DFT results

| crystal | system | theory | remark | result |
|---|---|---|---|---|
| the gas-phase dissociative electron attachment e⁻ + InH2Ph → InH2 + Ph⁻ | - | r2SCAN-D4//ωB97X-D3(BJ) | not checked against measurements | thermodynamic threshold (T = 0 K) 2.04 eV |
| the gas-phase oxidative addition IrCl(CO)2 + SiH4 → IrH(SiH3)Cl(CO)2 | - | ωB97X-D3(BJ) | - | atomic charge of Ir in the first reactant from Hirshfeld population analysis 0.11 e; separation between the Si and H atoms of the second reactant's reacting bond 1.48 Å; BO_Mayer(Si–H) of the reacting bond in reactant 2 0.96; q_Hirshfeld(Si) in reactant 2 0.29 e |
| amorphous In-Ga-Zn oxide (In:Ga:Zn = 3:1:1) | O atom (bonded to 2 In and 1 Ga at 1.84 to 2.11 Å), defect-free, quenched sample 3 | HSE06 on r2SCAN geometries | such values missed their lab check; a learned potential made the glass | oxygen-17 quadrupolar coupling C_Q 4.60 MHz |
| gaseous ZrF2(NMe2) | name: (dimethylamido)difluorozirconium | binary-encounter-Bethe (BEB) theory on Hartree-Fock orbitals with an ωB97M-V threshold | not checked against measurements; Hartree-Fock's electronic state may differ from DFT's | kiz (Maxwellian, Te = 2 eV) 7.1e-16 m³/s; kiz (Maxwellian, Te = 3 eV) 3.6e-15 m³/s; kiz (Maxwellian, Te = 5 eV) 1.8e-14 m³/s; kiz (Maxwellian, Te = 10 eV) 8.6e-14 m³/s |